DFT results

Compound  Symmetry  Case  Theory  Remark  Result
the reaction SiHBr2* → SiHBr* + Br* on Si-terminated tetragonal WSi2(112)  -  -  rev-vdW-DF2  not checked against measurements; the surface itself rearranges  reaction energy (each species adsorbed separately) -0.49 eV
Y3Ru  Pnma  r2SCAN structure, axes c < a < b  r2SCAN + Boltzmann transport with a constant mean free path  this method missed its lab check; the bands' parts of the mean Hall coefficient nearly cancel, so unequal scattering could change even its sign  apparent carrier density from the size of the mean Hall coefficient at 295 K 2.64 ×10²² cm⁻³; Hall mobility at 295 K per nm of mean free path 0.661 cm²/(V s)
clean tungsten (110) surface  -  reaction Ru(EtCp)2 → C14H17Ru* + H* (by C-H scission; Ru(EtCp)2 = bis(ethylcyclopentadienyl)ruthenium) at a full inhibitor layer of acetylacetone (enol) (bound by Hacac → C5H7O2* + ½ H2; 2.7 per nm²), less one molecule per cell,, 1.48 nm² cell  r2SCAN+rVV10  a spectator ligand has slipped on or left its metal  reacting C-H distance at the transition state 1.66 Å; reacting H-W distance at the transition state 1.80 Å; reacting C-W distance at the transition state 2.15 Å
the gas-phase oxidative addition CoCp(CO) + CH3OH → CoH(CH3O)Cp(CO)  -  -  CCSD(T)//ωB97X-D3(BJ)  the same calculation in ωB97M-V missed its lab check on transition metals' reaction enthalpies; a large T1 diagnostic  reaction enthalpy at 298 K -7.9 kJ/mol
pseudomorphic Re on Ir(110)  -  -  r2SCAN+rVV10  -  biaxial misfit strain (positive if stretched) (against fcc (110) at the same volume per atom) -1.2 %
amorphous InGaZnO4  -  O atom (of a hydroxyl; neighbours Zn at 1.95 Å (which has 4 O), In at 2.11 Å (6 O), In at 2.41 Å (6 O); H at 0.979 Å; 0.98 Å from the defect) at interstitial H (charge +1; as a hydroxyl; nearest metals Zn at 2.3 Å, Zn at 2.5 Å, In at 2.5 Å, In at 2.6 Å and In at 2.8 Å), 1 eV broadening, energy scale calibrated to ZnO's measured peak  r2SCAN with a full core hole  not checked against measurements; a learned potential made the glass  peak cross-section of the O K-edge absorption (1st of 3 peaks) 1.24 Mb; peak cross-section of the O K-edge absorption (2nd of 3 peaks) 0.89 Mb; peak cross-section of the O K-edge absorption (3rd of 3 peaks) 0.58 Mb
amorphous multicomponent oxide with In, Ga and Zn cations in a mole ratio of 2:1:2  -  Zn atom (bonded to 4 O; 3.03 Å from the defect) at an O vacancy holding two H (charge 0; as two H on metals; the missing O was bonded to 1 In, 1 Ga and 2 Zn; nearest metals Zn at 2.0 Å, Zn at 2.0 Å, Ga at 2.5 Å, In at 2.8 Å and Zn at 3.1 Å)  r2SCAN  not checked against measurements; a learned potential made the glass; includes a lasting rearrangement of the glass; with the core hole its sign may differ  initial-state Zn 1s binding-energy shift (relative to its element's mean in the defect-free film) -0.26 eV; initial-state Zn 1s binding-energy shift (relative to the same atom without the defect) -0.12 eV
amorphous multicomponent oxide with In, Ga and Zn cations in a mole ratio of 3:1:1  -  O atom (bonded to 3 In; 3.05 Å from the defect) at an O vacancy (charge +2; the missing O was bonded to 4 In; nearest metals In at 2.3 Å, In at 2.4 Å, In at 2.5 Å, In at 2.6 Å and In at 3.6 Å)  HSE06 on r2SCAN geometries  such values missed their lab check; a learned potential made the glass  quadrupole coupling C_Q of ¹⁷O 5.44 MHz
amorphous In-Ga-Zn oxide (In:Ga:Zn = 5:1:6)  -  Zn atom (bonded to 4 O; 2.23 Å from the defect) at an O vacancy (charge +2; the missing O was bonded to 2 In and 2 Zn; nearest metals In at 2.2 Å, Zn at 2.2 Å, Zn at 2.2 Å, In at 2.3 Å and Zn at 3.6 Å)  LAK on r2SCAN geometries  such values missed their lab check; a learned potential made the glass; includes a lasting rearrangement of the glass; the sign means little, as η is near 1  quadrupole coupling C_Q of ⁶⁷Zn 17.5 MHz
electron-impact ion-pair formation from gas-phase SbO2(OH) giving SbO(OH)⁺ and O⁻  -  -  CCSD(T)//ωB97X-D3(BJ)  not checked against measurements  thermochemical threshold energy at 0 K 10.83 eV
otherwise bare Si(001)-2×1 surface with a full top layer of Ge atoms  -  reaction SiH2Cl2(g) → SiHCl2* + H* (dissociative adsorption) at the two atoms of one dimer (bare Ge and bare Ge), 2.36 nm² cell  r2SCAN+rVV10  -  length of the new Si-Ge bond in the product 2.37 Å; length of the new H-Ge bond in the product 1.54 Å
bare NiAl(110)  -  O atom (bonded to 2 Al and Ni of the surface) of reacted N2O (split into N2 (on Ni) and O (on Al and Ni)), coverage 1.08 per nm²  RPBE ΔSCF on r2SCAN+rVV10 geometries  its lab check passed, but had no case like this; other products may be lower  core-level O 1s binding energy (from the Fermi level, calibrated to one measured line) 529.81 eV
GeAsSe  Pnna  N_{i} center, with the pure elements as reservoirs  HSE06  a lower state may be missing; not checked against measurements  formation energy with Fermi level in mid gap 2.06 eV; most stable charge with Fermi level in mid gap 0.00 e; formation energy with Fermi level at valence band top (charge +1) 1.40 eV; formation energy with Fermi level at valence band top (charge 0) 2.06 eV; formation energy with Fermi level at valence band top (charge -1) 3.65 eV
In-Zn-O in the amorphous phase (In:Zn at. ratio 1:3)  -  O atom (neighbours Zn at 1.95 Å (which has 4 O), Zn at 2.01 Å (4 O), Zn at 2.01 Å (3 O), In at 2.08 Å (5 O); 2.77 Å from the defect) at an O vacancy (charge 0; the missing O was bonded to 1 In and 3 Zn; nearest metals Zn at 1.6 Å, Zn at 1.8 Å, In at 1.9 Å, Zn at 3.1 Å and Zn at 3.2 Å), 1 eV broadening, energy scale calibrated to ZnO's measured peak  r2SCAN with a full core hole  not checked against measurements; a learned potential made the glass; it may ionize in a larger cell  peak cross-section of the O K-edge absorption (1st of 4 peaks) 0.87 Mb; peak cross-section of the O K-edge absorption (2nd of 4 peaks) 0.92 Mb; peak cross-section of the O K-edge absorption (3rd of 4 peaks) 0.44 Mb; peak cross-section of the O K-edge absorption (4th of 4 peaks) 0.51 Mb
reaction Ti(CH3)* + H* → Ti* + CH4* on Al-terminated Al3Ti(110)  -  -  harmonic transition-state theory on RPBE//rev-vdW-DF2  the saddle is only one stage's, and another may be higher; DFT didn't follow the whole path  log10 of the forward rate constant in s⁻¹ (200 °C, per site at unit coverages) 11.1; log10 of the forward rate constant in s⁻¹ (300 °C, per site at unit coverages) 11.6; log10 of the forward rate constant in s⁻¹ (400 °C, per site at unit coverages) 11.9; log10 of the backward rate constant in s⁻¹ (300 °C, per site at unit coverages) 7.4
amorphous multicomponent oxide with In, Ga and Zn cations in a mole ratio of 1:3:2  -  O atom (bonded to 2 Ga and 1 Zn at 1.87 to 2.04 Å), defect-free, quenched sample 2  r2SCAN  such values missed their lab check; a learned potential made the glass  quadrupole coupling C_Q of ¹⁷O 5.44 MHz; field-gradient asymmetry η 0.11
electron-impact fragmentation of C2H3Cl gas into a rearranged CHClCH⁺ cation and the atomic anion H⁻  -  parent molecule: chloroethylene  PBE0-D3(BJ)//ωB97X-D3(BJ)  not checked against measurements  thermochemical threshold energy at 0 K 12.05 eV
the gas-phase reaction [Ba(OEt)2]2 → 2 Ba(OEt)2  -  -  a collision-limit estimate on ωB97M(2)//PBE0-D3(BJ)  not checked against measurements  log10 of an upper bound on the high-pressure rate constant in s⁻¹ (200 °C) -3.0; log10 of an upper bound on the high-pressure rate constant in s⁻¹ (300 °C) 1.1; log10 of an upper bound on the high-pressure rate constant in s⁻¹ (400 °C) 4.0
8-cation-layer free-standing (111) slab of cubic P-43m HfO2  -  bare, held to its symmetry  r2SCAN+rVV10  this method missed its lab check; keeps its phase only while its symmetry is held  change from the bulk in the spacing between cation layers 7 and 8 (counted from the face with the higher vacuum level) -1.8 %
amorphous SiO2 with a methylated surface, used as a model of SiOCH, having 2.8 Si-CH3 and 1.4 OH per square nanometer  -  reaction O-H* + MoOF4 → O-MoOF3* + HF, 1.45 nm² cell, gas at 10 Pa  transition-state theory on HSE06-D3(BJ)//r2SCAN+rVV10  r2SCAN+rVV10 missed its lab check on sticking probabilities; one patch of a glass that a learned potential made; the slab may have a lower form  log10 of the net rate per site in s⁻¹, ignoring competing reactions (150 °C) 0.2; log10 of the net rate per site in s⁻¹, ignoring competing reactions (250 °C) 0.0; log10 of the net rate per site in s⁻¹, ignoring competing reactions (350 °C) -0.1; log10 of the net rate per site in s⁻¹, ignoring competing reactions (450 °C) -0.1
amorphous Al2O3  -  one Ne atom  transition-state theory on PBE0-D3(BJ) on r2SCAN+rVV10 geometries  not checked against measurements; a learned potential made the glass; uncertain by an order of magnitude or more; a real film may be far more permeable  log10 of the permeability in mol/(m s Pa) (dilute gas, 25 °C, median over 5 cells) -64.4; log10 of the permeability in mol/(m s Pa) (dilute gas, 200 °C, median over 5 cells) -45.7; log10 of the permeability in mol/(m s Pa) (dilute gas, 400 °C, median over 5 cells) -36.3
3C-silicon carbide  -  K_{Si} center, charge +1, 2 unpaired electrons, no free-carrier scattering  r2SCAN + T-matrix and Boltzmann transport  this method missed its lab check on dopants that give free carriers; the defect's scattering is probably a little low; leaves out scattering by the defect's spin or reorientation; may not be converged in the phonon mesh  lattice thermal conductivity at 300 K (1e17 defects/cm³) 501 W/(m K); lattice thermal conductivity at 300 K (1e18 defects/cm³) 476 W/(m K); lattice thermal conductivity at 300 K (1e19 defects/cm³) 381 W/(m K); lattice thermal conductivity at 300 K (1e20 defects/cm³) 207 W/(m K)
gas-phase dissociation BMe2(NCO)⁻ → BMe2⁻ + NCO  -  -  ωB97M-V//ωB97X-D3(BJ)  not checked against measurements; the ion is at best metastable  dissociation energy at 0 K 5.51 eV
amorphous In-Ga-Zn oxide (In:Ga:Zn = 1:2:1)  -  O atom (neighbours Ga at 1.85 Å (which has 4 O), Ga at 1.99 Å (5 O), In at 2.24 Å (6 O), In at 2.47 Å (6 O); 2.54 Å from the defect) at an O vacancy (charge +2; the missing O was bonded to 1 In and 2 Ga; nearest metals Ga at 2.1 Å, In at 2.4 Å, Ga at 2.5 Å, Ga at 3.2 Å and Ga at 3.4 Å)  r2SCAN with half a core hole  such values missed their lab check; a learned potential made the glass  shift of the onset of the O K-edge absorption (relative to the same atom without the defect) 0.21 eV; shift of the centroid of the O K-edge absorption (relative to the same atom without the defect) 0.03 eV